formula; space group; case; functional; result
tetragonal LiHg₂AlSe₄; I4̄2m; -; HSE; calculated smallest direct gap 1.615 eV
orthorhombic C₅H₅BrClN; Pca2₁; P = 0.5 GPa; PBEsol+D3; mean electron mass 4.28 m_e